Q: What does WC give for trigonal intermetallic WCuAl (P3₁12, #151)?
A: The computed band gap E_g is 0.0 eV.

Q: What does DFT (PBEsol) give for tetragonal Cd₄SbAsI₂ (I-4, #82)?
A: The computed band gap E_g is 0.6 eV.